First-principles data

MgZrN2 [R-3m] by WC -> elastic tensor component C33 339.8 GPa, elastic tensor component C44 100.8 GPa, Hill-averaged Poisson ratio 0.208, longitudinal wave velocity of the polycrystalline aggregate 8.335 km/s, transverse sound velocity vt of the polycrystalline aggregate 5.063 km/s, Debye temperature (elastic) 738.4 K